Calculated properties

DFT-LDA run on BaPtZn4 (space group Pmma), neutral Zn vacancy (site 2 of 3), 24-atom cell, from the pure elements (remark: doubtful: it includes the strain energy of another functional's geometry) finished: defect formation energy = 1.10 eV
r2SCAN+D3(BJ) run on TaWS4 (space group P-6m2, hexagonal), neutral tungsten vacancy defect, relative to the pure elements, supercell of 24 atoms finished: defect formation energy = 6.43 eV
DFT (r2SCAN) run on Mg6LaCu2 (space group P4/mmm), neutral Mg vacancy (site 3 of 3), 72-atom cell, from the pure elements (remark: doubtful) finished: defect formation energy = 1.15 eV
DFT (r2SCAN) run on WNi14Ga (space group P4/mmm), neutral Ni vacancy (site 2 of 5), 32-atom cell, from the pure elements finished: defect formation energy = 1.19 eV
hybrid DFT (HSE06) run on PtCu2Al2 (space group P3m1, trigonal), neutral copper antisite on the aluminum site (9-fold site), relative to the pure elements, supercell of 30 atoms (remark: doubtful: it includes the strain energy of another functional's geometry) finished: defect formation energy = 1.12 eV
DFT (PBEsol) run on Pt2CuAl6 (space group Immm, orthorhombic), neutral platinum antisite on the copper site, relative to the pure elements, supercell of 36 atoms finished: defect formation energy = -2.08 eV
DFT (r2SCAN) run on Ti3TaGe2Si6 (space group C222, orthorhombic), neutral tantalum antisite on the titanium site (next to 4 Ge and 6 Si), relative to the pure elements, supercell of 48 atoms finished: defect formation energy = 0.38 eV
r2SCAN+SOC run on Sn3Ge3Si (space group Imm2), neutral Sn vacancy (site 2 of 6), 28-atom cell, from the pure elements (remark: doubtful: it includes the strain energy of another functional's geometry) finished: defect formation energy = 2.08 eV
MS1 run on Mg2Cd3Se2Te3 (space group Imm2, orthorhombic), neutral tellurium vacancy defect (next to 2 Cd and 2 Mg), relative to the pure elements, supercell of 30 atoms (remark: doubtful: it includes the strain energy of another functional's geometry) finished: defect formation energy = 2.87 eV
DFT (PBEsol) run on Ta5NbW3Ru3 (space group Pm, monoclinic), neutral tungsten vacancy defect (site 3 of 3), relative to the pure elements, supercell of 24 atoms finished: defect formation energy = 2.59 eV
hybrid DFT (HSE06) run on Sr2PtAuN (space group P4/mmm, tetragonal), neutral gold vacancy defect, relative to the pure elements, supercell of 30 atoms (remark: doubtful: it includes the strain energy of another functional's geometry) finished: defect formation energy = 1.05 eV
mBEEF run on YScN2 (space group R3m, rhombohedral), neutral scandium vacancy defect (site 2 of 4), relative to the pure elements, supercell of 48 atoms (remark: doubtful: it includes the strain energy of another functional's geometry) finished: defect formation energy = 9.79 eV